Relaxed structures from a DFT study of these cases:
- a Si dangling bond (backed by three N) with added H near the interface of Si3N4 on GaN(1-100)
- a Si dangling bond (backed by three N) near the interface of Si3N4 on GaN(1-100)

They can include metastable forms and reference structures, such as a clean host or a free molecule. Learned potentials proposed many of the starting structures, and made any amorphous part.

A periodic cell (Ga80H18N150Si50, charge +2), relaxed in r2SCAN:
298
Lattice="12.7344 0 0 0 10.3688 0 -0.7444 -0.0573 24.4299" pbc="T T T"
H 7.737 9.903 0.012
Ga 4.689 2.418 0.455
Ga 7.796 2.576 0.48
N 4.562 4.46 0.506
Ga 10.957 2.434 0.554
N 1.428 9.599 0.613
Ga 1.475 2.519 0.671
N 1.301 4.562 0.686
N 7.704 4.586 0.713
N 10.854 9.678 0.712
N 10.84 4.445 0.752
N 4.746 9.679 0.849
Ga 1.284 7.679 0.914
Ga 4.563 7.732 0.926
Ga 7.722 7.705 1.002
Ga 10.843 7.713 0.954
N 7.778 9.643 0.996
N 9.349 1.938 1.55
Ga 12.55 10.325 1.539
N 3.106 1.92 1.6
N 12.556 1.91 1.565
N 6.255 1.978 1.576
Ga 2.958 5.124 1.575
Ga 3.039 10.33 1.645
Ga 6.106 5.116 1.69
Ga 12.458 5.132 1.7
N 2.922 7.077 1.744
Ga 6.224 0.042 1.806
Ga 9.364 0.001 1.759
Ga 9.291 5.125 1.756
N 6.103 7.051 1.845
N 9.294 7.062 1.896
N 12.429 7.09 1.851
Ga 12.528 2.535 3.446
Ga 3.028 2.554 3.449
N 2.974 4.507 3.436
N 12.531 9.71 3.432
Ga 9.344 2.549 3.458
Ga 6.183 2.563 3.46
N 6.129 4.501 3.51
N 12.496 4.485 3.516
N 2.981 9.691 3.475
N 9.311 4.486 3.557
Ga 2.942 7.728 3.567
Ga 6.128 7.744 3.629
Ga 12.485 7.753 3.626
N 6.169 9.705 3.594
N 9.36 9.706 3.569
Ga 9.317 7.745 3.665
N 1.406 1.926 4.371
N 4.595 1.925 4.412
N 7.762 1.926 4.413
N 10.941 1.92 4.397
Ga 1.377 5.136 4.404
Ga 4.536 5.15 4.429
Ga 1.381 10.343 4.388
Ga 4.555 10.344 4.448
Ga 10.967 10.341 4.436
Ga 7.717 5.149 4.463
Ga 10.916 5.138 4.465
N 1.359 7.093 4.482
N 4.523 7.102 4.497
N 7.713 7.099 4.534
N 10.91 7.092 4.54
Ga 7.765 10.348 4.481
Ga 1.388 2.559 6.233
N 1.372 9.7 6.237
Ga 4.572 2.57 6.259
Ga 7.748 2.567 6.268
Ga 10.935 2.554 6.259
N 1.381 4.51 6.253
N 4.55 4.52 6.27
N 7.721 4.513 6.293
N 10.912 4.502 6.299
Ga 1.365 7.742 6.302
Ga 10.908 7.74 6.348
Ga 4.538 7.753 6.318
Ga 7.72 7.75 6.345
N 4.546 9.708 6.279
N 7.753 9.703 6.298
N 10.95 9.697 6.277
Ga 6.15 -0.011 7.172
N -0.197 1.918 7.187
N 2.974 1.935 7.184
N 6.156 1.942 7.21
N 9.344 1.925 7.196
Ga -0.213 5.138 7.188
Ga 9.311 5.145 7.217
Ga 2.964 5.157 7.198
Ga 6.133 5.163 7.213
N 2.95 7.109 7.224
N 6.124 7.117 7.247
N 12.511 7.093 7.223
Ga -0.197 10.334 7.196
Ga 2.948 10.35 7.176
Ga 9.353 10.341 7.183
N 9.305 7.098 7.252
Ga -0.194 2.542 9.036
Ga 2.976 2.59 9.023
Ga 9.339 2.563 9.04
N -0.214 4.493 9.029
N 2.979 4.538 9.05
Ga -0.244 7.734 9.038
Ga 2.948 7.763 9.038
N -0.195 9.689 9.045
N 2.953 9.717 9.014
N 6.154 9.736 8.995
N 9.34 9.691 9.006
Ga 6.156 2.601 9.055
N 6.137 4.543 9.057
N 9.287 4.511 9.063
Ga 9.281 7.738 9.074
Ga 6.124 7.781 9.067
Ga 4.557 0.044 9.863
Ga 7.757 -0.005 9.891
Ga 1.373 5.141 9.949
Ga 10.91 5.112 9.928
N 1.348 7.099 9.942
N 10.886 7.065 9.944
Ga 10.926 10.3 9.93
N 1.413 1.916 9.986
N 10.942 1.885 9.963
N 4.548 2.001 10.005
N 7.755 1.958 9.997
Ga 4.567 5.187 10
Ga 7.699 5.174 10.018
N 4.531 7.138 9.984
N 7.685 7.125 10.041
Ga 1.391 10.332 9.989
N 4.602 9.793 11.644
N 10.892 4.428 11.74
Ga 1.292 7.746 11.735
N 10.924 9.611 11.743
N 7.758 9.71 11.687
Ga 1.448 2.537 11.816
Ga 10.974 2.484 11.793
Ga 7.779 2.633 11.831
N 1.398 4.48 11.779
Ga 10.836 7.67 11.754
Ga 4.476 7.836 11.772
Ga 4.55 2.691 11.851
N 4.597 4.638 11.878
N 7.647 4.586 11.894
Ga 7.628 7.783 11.877
N 1.421 9.702 11.861
Ga 6.196 0.085 12.524
N 6.164 2.001 12.642
N -0.306 6.972 12.627
N -0.112 1.872 12.74
Ga -0.24 4.974 12.693
Ga 9.326 5.023 12.732
N 2.849 7.119 12.702
Ga 9.342 10.167 12.68
Ga 3.122 -0.022 12.759
N 9.369 1.775 12.776
Ga 2.929 5.182 12.753
N 9.252 7.013 12.773
Ga -0.227 10.267 12.763
N 3.022 1.937 12.965
Ga 6.102 5.321 13.013
N 5.988 7.407 12.957
H 6.143 2.19 13.645
Si 2.665 7.999 14.219
N 3.833 9.189 14.159
H 12.013 9.964 14.183
N 9.302 3.985 14.339
N -0.326 4.056 14.341
Si -0.288 7.418 14.29
Si 9.595 2.303 14.436
Si -0.116 2.398 14.439
N 3.146 4.349 14.407
Si 9.277 7.582 14.442
Si 5.442 8.581 14.356
N 8.906 9.244 14.385
N 6.321 10.037 14.383
Si 2.895 2.66 14.621
N 1.054 8.453 14.626
N 10.886 7.543 14.942
N 5.995 5.033 14.975
N 11.133 1.834 15.124
Si 7.796 10.224 15.163
N 1.385 2.142 15.38
N 0.291 6.283 15.414
H 11.112 0.877 15.462
Si 4.454 4.419 15.504
N 8.419 6.421 15.524
N 8.546 1.362 15.564
N 2.892 7.147 15.671
N 4.267 2.637 15.776
Si -0.356 4.825 15.843
Si 9.204 4.794 15.816
N 5.632 7.662 15.817
H 10.948 7.39 15.943
Si 6.743 6.308 16.016
Si 1.282 7.431 16.089
H 7.358 3.582 16.343
N 10.776 4.872 16.513
Si 4.195 7.11 16.687
N 8.257 3.672 16.821
N 2.167 0.068 16.865
H 6.441 9.234 16.861
N 7.365 9.7 16.858
N 4.231 5.352 16.982
Si 1.59 1.726 17.111
Si 8.75 2.053 17.141
H 1.578 4.834 17.117
N 0.632 4.48 17.233
Si 4.406 2.2 17.431
H 9.898 9.522 17.445
N 0.769 7.976 17.575
N 6.614 6.17 17.827
Si 0.977 9.689 17.834
N 11.978 9.891 17.943
N 7.569 0.348 18.023
N 4.737 0.524 17.994
Si 8.604 9.229 18.033
N 2.839 2.473 18.119
Si 10.843 5.312 18.132
N 3.801 8.073 18.068
Si 3.352 9.803 18.073
N 0.197 1.966 18.248
N 5.649 3.226 18.173
Si 5.382 5.029 18.192
N 10.01 2.062 18.301
N 10.855 7.005 18.348
Si 12.071 8.148 18.504
Si 11.493 0.996 18.725
Si 0.361 3.668 18.72
N 8.32 7.874 18.909
N 9.306 5.07 19
H 2.459 6.068 18.951
Si 6.038 0.123 19.076
N 11.556 4.173 19.224
N 2.034 9.839 19.214
Si 6.653 7.295 19.347
Si 9.49 6.75 19.436
Si 3.459 7.009 19.437
Si 9.953 3.499 19.459
N 5.929 8.875 19.504
N 4.961 5.951 19.696
Si 2.771 2.874 19.843
Si 5.826 2.745 19.853
N 1.566 4.14 19.895
H 7.527 4.339 19.895
N -0.148 8.328 20.1
H 5.344 8.847 20.343
N 11.017 0.42 20.363
N 4.351 3.301 20.413
N 6.074 1.141 20.45
Si 1.481 8.929 20.524
N 6.968 3.814 20.573
N 2.848 7.862 20.809
N 2.176 1.812 21.019
N 9.46 2.799 20.957
H 12.087 3.354 20.985
N 9.967 6.889 21.028
Si 4.868 4.795 21.107
N 6.96 7.177 21.072
H 10.738 6.238 21.22
Si 11.87 9.473 21.187
H 2.865 1.2 21.441
Si 1.777 4.974 21.446
H 7.211 6.251 21.391
N -0.601 2.491 21.512
Si 10.643 1.686 21.583
N 3.397 5.209 21.809
N 0.691 9.789 21.802
Si 8.031 3.22 21.898
Si 0.988 2.314 22.151
Si 5.91 0.983 22.319
N 1.189 6.386 22.334
Si 9.779 7.819 22.42
H 11.567 3.891 22.486
Si 2.628 7.463 22.505
Si 6.959 8.246 22.488
N 1.231 3.92 22.641
N 10.987 9.038 22.555
N 5.602 4.829 22.692
N 8.522 9.033 22.671
N 5.745 9.563 22.652
N 11.46 4.843 22.843
N 7.133 2.081 22.9
N 8.452 4.599 22.852
N 2.685 9.181 23.102
N 10.165 1.307 23.211
N 4.442 1.244 23.281
Si 0.344 5.197 23.42
Si 4.077 5.28 23.406
Si 9.851 10.011 23.419
Si 1.212 10.078 23.389
Si 4.185 9.911 23.533
N 1.04 1.388 23.563
Si 9.964 5.144 23.588
Si 7.003 5.321 23.553
N 3.756 6.914 23.66
N 6.904 7.016 23.688
N 9.897 6.805 23.751
H 0.028 6.781 24.088

A periodic cell (Ga80H18N150Si50), relaxed in r2SCAN:
298
Lattice="12.7344 0 0 0 10.3688 0 -0.7444 -0.0573 24.4299" pbc="T T T"
H 7.7 9.915 0.005
Ga 4.681 2.424 0.448
Ga 7.783 2.594 0.449
Ga 10.939 2.44 0.532
N 4.56 4.47 0.527
N 1.419 9.603 0.623
Ga 1.461 2.527 0.667
N 1.289 4.572 0.709
N 7.69 4.611 0.694
N 10.839 9.688 0.7
N 10.826 4.456 0.762
Ga 1.27 7.684 0.918
Ga 4.552 7.747 0.924
Ga 10.83 7.725 0.945
N 4.733 9.69 0.861
Ga 7.708 7.715 0.966
N 7.767 9.652 0.989
N 9.335 1.951 1.545
Ga 12.537 10.333 1.526
N 3.093 1.93 1.601
N 12.539 1.918 1.563
N 6.251 1.991 1.578
Ga 2.953 5.133 1.58
Ga 3.029 10.339 1.642
Ga 9.352 0.014 1.742
Ga 6.104 5.127 1.685
Ga 9.272 5.136 1.745
Ga 12.439 5.141 1.705
Ga 6.218 0.055 1.801
N 2.912 7.085 1.751
N 6.097 7.063 1.839
N 9.274 7.075 1.884
N 12.411 7.1 1.858
Ga 12.52 2.541 3.441
Ga 3.023 2.56 3.447
Ga 9.337 2.557 3.446
N 2.97 4.514 3.444
N 12.525 9.719 3.428
Ga 6.18 2.572 3.455
N 6.127 4.511 3.511
N 12.49 4.492 3.523
N 2.976 9.699 3.476
N 9.303 4.496 3.554
Ga 2.937 7.735 3.569
Ga 6.126 7.752 3.621
Ga 12.477 7.761 3.628
N 6.165 9.713 3.592
N 9.354 9.715 3.559
Ga 9.307 7.753 3.653
N 1.4 1.933 4.371
N 4.592 1.932 4.412
N 7.759 1.934 4.413
N 10.934 1.927 4.395
Ga 1.372 5.141 4.408
Ga 4.535 5.156 4.432
Ga 1.376 10.349 4.384
Ga 10.961 10.348 4.428
Ga 4.551 10.35 4.445
Ga 10.908 5.143 4.466
Ga 7.714 5.155 4.465
N 1.354 7.099 4.484
N 4.521 7.108 4.497
N 7.708 7.105 4.532
N 10.899 7.098 4.538
Ga 7.761 10.355 4.475
Ga 1.389 2.561 6.236
N 1.378 9.703 6.23
Ga 4.574 2.572 6.262
Ga 7.75 2.568 6.27
Ga 10.935 2.555 6.26
N 1.383 4.513 6.257
N 4.553 4.523 6.273
N 7.722 4.515 6.294
N 10.912 4.505 6.3
Ga 1.365 7.743 6.306
Ga 10.906 7.741 6.348
Ga 4.54 7.755 6.321
Ga 7.72 7.751 6.346
N 4.545 9.71 6.272
N 7.752 9.705 6.288
N 10.953 9.699 6.267
Ga 6.148 -0.012 7.168
N -0.196 1.919 7.186
N 2.976 1.935 7.186
N 6.157 1.942 7.211
N 9.345 1.924 7.194
Ga -0.213 5.137 7.196
Ga 9.312 5.143 7.227
Ga 2.967 5.157 7.206
Ga 6.137 5.162 7.224
N 2.951 7.11 7.226
N 6.125 7.115 7.248
N 9.306 7.096 7.248
N 12.512 7.092 7.22
Ga -0.191 10.334 7.189
Ga 2.952 10.349 7.18
Ga 9.354 10.339 7.175
Ga -0.188 2.537 9.046
Ga 2.986 2.585 9.034
Ga 9.347 2.554 9.049
N -0.206 4.488 9.032
Ga -0.239 7.727 9.044
Ga 2.955 7.758 9.049
N -0.177 9.682 9.024
N 2.964 9.713 9.014
N 6.152 9.726 8.978
N 9.346 9.682 8.985
Ga 6.165 2.595 9.067
N 2.988 4.534 9.053
N 6.146 4.537 9.062
N 9.294 4.501 9.065
Ga 9.286 7.728 9.079
Ga 6.133 7.771 9.078
Ga 4.57 0.035 9.877
Ga 7.756 -0.015 9.873
Ga 10.914 5.096 9.945
N 10.894 7.049 9.936
N 1.355 7.094 9.947
Ga 10.94 10.291 9.905
N 1.422 1.91 9.989
N 7.763 1.947 9.997
N 10.951 1.877 9.963
N 4.557 1.994 10.011
Ga 1.382 5.135 9.962
Ga 4.579 5.178 10.018
Ga 7.711 5.157 10.043
N 4.536 7.13 9.987
N 7.695 7.108 10.04
Ga 1.401 10.325 9.994
N 7.759 9.687 11.639
N 10.906 4.402 11.748
N 10.955 9.587 11.683
N 4.622 9.782 11.65
Ga 1.464 2.527 11.832
Ga 10.979 2.461 11.819
N 1.412 4.472 11.785
Ga 10.835 7.646 11.759
Ga 1.3 7.738 11.751
Ga 4.495 7.824 11.788
Ga 7.803 2.599 11.86
Ga 4.571 2.675 11.874
N 4.613 4.622 11.886
N 7.661 4.551 11.905
Ga 7.655 7.764 11.899
N 1.438 9.695 11.856
Ga 6.234 0.051 12.558
N -0.299 6.965 12.632
Ga 9.366 10.151 12.609
N -0.092 1.853 12.744
N 6.179 1.973 12.655
Ga -0.233 4.965 12.704
N 2.859 7.108 12.709
Ga -0.226 10.249 12.748
Ga 3.143 -0.031 12.771
N 9.389 1.739 12.782
Ga 9.338 4.964 12.783
Ga 2.947 5.173 12.766
N 9.276 6.945 12.766
N 6.006 7.374 12.946
N 3.038 1.933 12.978
Ga 6.127 5.304 13.047
H 6.173 2.156 13.661
H 11.97 9.894 14.135
Si 2.673 7.99 14.232
N 3.847 9.175 14.158
N 8.985 9.211 14.194
N -0.311 4.047 14.344
Si -0.295 7.421 14.3
Si -0.104 2.386 14.45
N 9.304 3.887 14.362
N 3.169 4.355 14.42
Si 9.284 7.552 14.444
Si 5.462 8.564 14.375
N 6.388 9.973 14.388
Si 9.587 2.197 14.503
Si 2.912 2.668 14.646
N 1.059 8.454 14.616
N 6.023 5.003 14.996
N 10.886 7.514 14.968
N 11.173 1.783 15.121
Si 7.907 10.045 15.189
N 1.4 2.154 15.387
N 0.292 6.284 15.418
Si 4.481 4.423 15.526
N 8.428 6.327 15.489
H 11.174 0.865 15.552
N 8.591 1.242 15.622
N 2.874 7.148 15.692
N 4.271 2.652 15.805
Si 9.182 4.688 15.847
Si -0.358 4.822 15.847
N 5.579 7.582 15.776
Si 6.772 6.31 16.044
H 10.941 7.287 15.955
Si 1.271 7.445 16.094
H 7.328 3.526 16.443
N 10.779 4.846 16.51
N 7.752 9.028 16.539
Si 4.189 7.106 16.689
H 6.775 8.806 16.695
N 2.194 0.118 16.888
N 8.252 3.575 16.875
N 4.274 5.371 16.994
Si 1.597 1.77 17.132
H 1.588 4.86 17.112
N 0.647 4.496 17.231
Si 8.65 1.899 17.294
Si 4.413 2.242 17.471
N 0.787 8.025 17.567
H 9.887 9.812 17.635
Si 1.003 9.729 17.843
N 6.632 6.244 17.911
N 12.019 9.945 17.937
N 4.747 0.598 18.04
Si 8.514 9.478 17.98
N 2.834 2.521 18.135
Si 10.858 5.332 18.119
N 3.816 8.105 18.085
Si 3.369 9.88 18.1
N 5.623 3.279 18.23
N 7.727 0.707 18.282
N 0.223 2 18.268
N 10.099 2.127 18.28
Si 5.385 5.083 18.259
N 10.915 7.021 18.3
Si 12.072 8.208 18.467
H 5.226 8.674 18.572
Si 11.482 1.047 18.707
Si 0.368 3.701 18.727
H 2.329 6.195 18.851
Si 6.208 0.255 18.994
N 9.335 5.133 18.986
N 8.531 8.099 19.04
N 6.108 8.95 19.025
N 11.578 4.224 19.246
N 2.05 9.856 19.236
Si 6.936 7.503 19.269
Si 9.962 3.522 19.42
Si 9.581 6.831 19.427
Si 3.409 6.983 19.437
N 4.749 5.824 19.72
Si 5.817 2.734 19.891
Si 2.754 2.868 19.863
N 1.571 4.162 19.919
H 7.494 4.369 19.911
N -0.162 8.361 20.078
N 11.032 0.447 20.365
N 6.044 1.128 20.499
N 4.325 3.21 20.494
Si 1.464 8.924 20.517
N 6.955 3.819 20.584
N 2.795 7.822 20.818
N 9.45 2.829 20.938
N 2.107 1.805 21.014
H 12.063 3.358 20.963
N 10.035 6.868 21.037
N 6.89 7.261 20.999
Si 4.764 4.74 21.111
Si 11.86 9.498 21.172
H 10.743 6.163 21.261
H 6.471 6.4 21.31
H 2.777 1.155 21.405
N -0.642 2.526 21.541
Si 1.739 4.966 21.475
Si 10.614 1.703 21.558
N 0.684 9.772 21.811
Si 8.023 3.232 21.88
N 3.343 5.148 21.886
Si 0.943 2.314 22.157
Si 5.884 1.001 22.295
N 1.16 6.382 22.369
Si 9.79 7.816 22.399
Si 6.939 8.285 22.447
H 11.552 3.896 22.483
Si 2.6 7.47 22.515
N 8.52 9.031 22.633
N 10.984 9.051 22.552
N 1.191 3.91 22.671
N 5.584 4.862 22.671
N 5.747 9.598 22.703
N 7.112 2.102 22.904
N 8.449 4.598 22.86
N 11.443 4.841 22.871
N 2.679 9.188 23.116
N 10.137 1.318 23.2
N 4.416 1.263 23.296
Si 0.321 5.192 23.439
Si 4.07 5.289 23.425
Si 9.833 10.018 23.392
Si 1.2 10.076 23.389
Si 7 5.343 23.511
Si 4.181 9.929 23.538
N 1 1.383 23.568
Si 9.944 5.153 23.59
N 6.88 7.04 23.646
N 3.737 6.922 23.667
N 9.881 6.816 23.75
H 0.005 6.802 24.098

A periodic cell (Ga80H18N150Si50, charge +2), relaxed in HSE06:
298
Lattice="12.7344 0 0 0 10.3688 0 -0.7444 -0.0573 24.4299" pbc="T T T"
H 7.736 9.897 0.009
Ga 4.691 2.418 0.455
Ga 7.796 2.58 0.478
N 4.567 4.463 0.5
Ga 10.955 2.433 0.553
N 1.433 9.603 0.612
Ga 1.476 2.52 0.667
N 10.843 4.446 0.747
N 1.306 4.566 0.682
N 7.706 4.59 0.708
N 10.856 9.681 0.709
N 4.745 9.681 0.845
Ga 1.289 7.681 0.911
Ga 4.565 7.735 0.923
Ga 10.846 7.714 0.948
Ga 7.724 7.703 0.999
N 7.779 9.642 0.993
N 9.348 1.939 1.548
Ga 12.553 10.327 1.536
N 3.107 1.923 1.597
N 12.558 1.912 1.561
N 6.257 1.979 1.574
Ga 2.962 5.127 1.571
Ga 3.04 10.332 1.642
Ga 6.109 5.119 1.684
Ga 9.295 5.127 1.749
Ga 12.461 5.135 1.693
N 2.925 7.079 1.743
Ga 6.226 0.042 1.8
Ga 9.364 0.001 1.754
N 6.105 7.053 1.842
N 12.432 7.094 1.845
N 9.297 7.064 1.892
Ga 12.53 2.536 3.443
Ga 3.029 2.554 3.447
N 2.976 4.508 3.432
N 12.533 9.712 3.429
Ga 9.345 2.549 3.456
Ga 6.184 2.564 3.458
N 6.131 4.502 3.505
N 12.499 4.488 3.51
N 2.982 9.693 3.473
N 9.313 4.488 3.552
Ga 2.945 7.728 3.566
Ga 6.13 7.744 3.627
Ga 12.487 7.753 3.622
N 6.17 9.707 3.59
N 9.361 9.708 3.566
Ga 9.32 7.745 3.662
N 1.407 1.927 4.37
N 4.596 1.926 4.41
N 7.763 1.927 4.412
N 10.943 1.921 4.395
Ga 1.378 5.136 4.401
Ga 4.538 5.15 4.427
Ga 1.382 10.343 4.386
Ga 4.556 10.344 4.446
Ga 10.969 10.342 4.434
Ga 7.72 5.149 4.46
Ga 10.918 5.138 4.462
N 1.361 7.095 4.48
N 4.526 7.103 4.496
N 7.715 7.1 4.531
N 10.913 7.093 4.537
Ga 7.765 10.348 4.479
Ga 1.389 2.558 6.233
N 1.373 9.701 6.236
Ga 4.573 2.569 6.259
Ga 7.749 2.566 6.268
Ga 10.936 2.553 6.258
N 1.382 4.511 6.252
N 4.552 4.52 6.268
N 7.723 4.514 6.291
N 10.913 4.503 6.297
Ga 1.366 7.741 6.301
Ga 7.721 7.749 6.344
Ga 10.91 7.739 6.346
Ga 4.54 7.752 6.317
N 4.547 9.709 6.277
N 7.754 9.704 6.296
N 10.951 9.698 6.275
Ga 6.151 -0.013 7.172
N -0.196 1.918 7.187
N 2.974 1.935 7.185
N 6.156 1.942 7.21
N 9.345 1.925 7.196
Ga -0.212 5.137 7.188
Ga 9.313 5.144 7.217
Ga 2.965 5.155 7.196
Ga 6.135 5.162 7.213
N 2.951 7.109 7.224
N 6.126 7.117 7.247
N 12.512 7.093 7.223
Ga -0.196 10.333 7.195
Ga 2.95 10.349 7.176
Ga 9.354 10.339 7.183
N 9.308 7.098 7.251
Ga -0.193 2.54 9.038
Ga 2.977 2.588 9.024
Ga 9.341 2.561 9.04
N -0.213 4.492 9.03
N 2.979 4.537 9.049
Ga -0.243 7.732 9.039
Ga 2.949 7.76 9.04
N -0.194 9.688 9.045
N 2.955 9.716 9.014
N 6.155 9.735 8.996
N 9.341 9.69 9.006
Ga 6.156 2.598 9.055
N 6.138 4.542 9.057
N 9.289 4.511 9.063
Ga 9.284 7.736 9.074
Ga 6.125 7.779 9.068
Ga 4.558 0.041 9.865
Ga 7.759 -0.008 9.892
Ga 10.91 5.111 9.93
N 1.349 7.099 9.946
N 10.887 7.065 9.947
Ga 10.927 10.298 9.932
N 1.413 1.915 9.989
N 10.943 1.885 9.965
N 4.548 2 10.006
N 7.756 1.956 9.997
Ga 1.374 5.14 9.95
Ga 4.568 5.185 10
Ga 7.7 5.171 10.019
N 4.532 7.137 9.987
N 7.686 7.123 10.042
Ga 1.393 10.33 9.989
N 4.603 9.791 11.646
N 10.892 4.427 11.743
Ga 1.294 7.744 11.74
N 10.924 9.611 11.745
N 7.76 9.707 11.688
Ga 1.449 2.535 11.82
Ga 10.974 2.483 11.797
Ga 7.778 2.628 11.832
N 1.398 4.478 11.781
Ga 10.838 7.668 11.758
Ga 4.475 7.835 11.776
Ga 4.551 2.685 11.854
N 4.599 4.633 11.877
N 7.646 4.582 11.897
Ga 7.63 7.782 11.878
N 1.424 9.701 11.862
Ga 6.197 0.077 12.526
N 6.164 1.994 12.64
N -0.303 6.971 12.632
N -0.111 1.873 12.744
Ga -0.24 4.972 12.694
Ga 9.325 5.018 12.735
N 2.849 7.113 12.703
Ga 9.342 10.163 12.684
Ga 3.122 -0.027 12.76
N 9.369 1.773 12.777
Ga 2.932 5.176 12.752
N 9.251 7.008 12.772
Ga -0.225 10.267 12.761
N 3.022 1.934 12.97
Ga 6.101 5.317 13.013
N 5.99 7.403 12.955
H 6.145 2.182 13.641
Si 2.668 7.99 14.219
N 3.837 9.178 14.15
H 12.019 9.95 14.187
N 9.303 3.979 14.341
N -0.324 4.06 14.346
Si -0.288 7.415 14.294
Si 9.598 2.299 14.436
Si -0.115 2.402 14.441
N 3.153 4.346 14.405
Si 9.275 7.571 14.441
Si 5.445 8.57 14.351
N 8.905 9.233 14.386
N 6.326 10.026 14.383
Si 2.893 2.662 14.626
N 1.057 8.446 14.627
N 10.883 7.532 14.94
N 5.992 5.029 14.975
N 11.134 1.832 15.12
Si 7.8 10.216 15.164
H 11.118 0.873 15.447
N 1.384 2.146 15.385
N 0.286 6.288 15.428
Si 4.453 4.42 15.508
N 8.414 6.409 15.519
N 8.555 1.351 15.562
N 2.89 7.149 15.677
N 4.259 2.642 15.785
Si -0.362 4.827 15.848
Si 9.2 4.786 15.818
N 5.632 7.658 15.814
H 10.946 7.364 15.937
Si 6.735 6.301 16.013
Si 1.281 7.439 16.094
H 7.357 3.574 16.355
N 10.771 4.874 16.515
Si 4.198 7.111 16.688
N 8.26 3.658 16.822
N 2.158 0.073 16.878
H 6.447 9.246 16.858
N 7.365 9.716 16.866
N 4.232 5.356 16.984
Si 1.586 1.73 17.115
Si 8.758 2.041 17.137
H 1.561 4.836 17.127
N 0.619 4.476 17.238
Si 4.396 2.208 17.439
H 9.898 9.527 17.476
N 0.764 7.986 17.579
N 6.609 6.173 17.823
Si 0.971 9.695 17.85
N 7.562 0.343 18.007
N 4.729 0.534 17.999
Si 8.595 9.227 18.043
N 11.972 9.892 17.953
N 2.829 2.479 18.124
Si 10.842 5.307 18.136
N 3.8 8.079 18.067
Si 3.346 9.808 18.077
N 5.642 3.232 18.177
Si 5.381 5.032 18.193
N 0.196 1.961 18.255
N 10.007 2.052 18.304
N 10.856 7 18.359
Si 12.067 8.151 18.509
Si 11.49 0.998 18.732
Si 0.355 3.663 18.723
N 8.312 7.868 18.909
N 9.307 5.066 18.999
H 2.481 6.054 18.954
Si 6.033 0.13 19.071
N 11.548 4.163 19.223
N 2.034 9.841 19.221
Si 6.64 7.294 19.347
Si 9.484 6.746 19.437
Si 3.466 7.015 19.436
Si 9.946 3.492 19.456
N 5.925 8.882 19.498
N 4.979 5.966 19.695
Si 2.763 2.883 19.845
Si 5.816 2.748 19.855
N 1.558 4.146 19.897
H 7.52 4.335 19.896
N -0.149 8.338 20.102
N 11.022 0.43 20.369
N 6.067 1.145 20.449
N 4.344 3.316 20.409
H 5.377 8.862 20.36
Si 1.479 8.928 20.528
N 6.956 3.819 20.575
N 2.843 7.859 20.806
N 2.174 1.82 21.02
N 9.45 2.796 20.953
H 12.081 3.351 20.976
N 9.957 6.886 21.029
Si 4.875 4.804 21.103
N 6.953 7.193 21.072
H 10.718 6.23 21.229
Si 11.87 9.481 21.187
Si 1.782 4.977 21.448
H 7.164 6.261 21.397
H 2.866 1.224 21.452
N -0.61 2.502 21.525
Si 10.638 1.69 21.586
N 3.402 5.225 21.803
N 0.69 9.785 21.807
Si 8.023 3.221 21.897
Si 0.983 2.318 22.149
Si 5.907 0.986 22.319
N 1.196 6.382 22.34
Si 9.771 7.82 22.418
H 11.576 3.908 22.475
Si 2.632 7.457 22.499
Si 6.96 8.251 22.49
N 10.977 9.041 22.545
N 1.235 3.923 22.641
N 5.604 4.838 22.687
N 8.521 9.034 22.678
N 5.748 9.57 22.654
N 11.466 4.854 22.845
N 7.125 2.085 22.9
N 8.454 4.597 22.852
N 2.687 9.179 23.097
N 10.156 1.308 23.211
N 4.441 1.243 23.28
Si 0.349 5.198 23.421
Si 4.081 5.286 23.404
Si 9.849 10.012 23.417
Si 1.218 10.079 23.389
Si 4.185 9.911 23.531
N 1.043 1.39 23.56
Si 9.967 5.146 23.585
Si 7.008 5.323 23.55
N 9.892 6.806 23.747
N 3.759 6.918 23.659
N 6.905 7.017 23.684
H 0.022 6.79 24.079
